Computed values

formula	symmetry	case	theory	result
Fe5Pb	P4/mmm	-	r2SCAN+SOC	DOS near E<sub>F</sub> (about ±0.2 eV) 0.732 states/eV per atom; largest single-site spin moment (m<sub>max</sub>) 2.889 μB; maximum magnitude of the site-projected orbital moment 0.073 μB
Ru<sub>2</sub>RhNi<sub>2</sub>Ga<sub>5</sub>	R-3m	+0.5% [0001] uniaxial strain	rSCAN	DOS near E<sub>F</sub> (about ±0.2 eV) 0.390 states/eV per atom
HfMo<sub>2</sub>	Fd-3m	-	rVV10+SOC	DOS near E<sub>F</sub> (about ±0.2 eV) 0.546 states/eV per atom
LaPdCuCd	R3m	with the lattice vectors of LaPdCuZn	r²SCAN	DOS near E<sub>F</sub> (about ±0.2 eV) 0.548 states/eV per atom; mean Fermi velocity ⟨v<sub>F</sub>⟩ 5.336 10⁵ m/s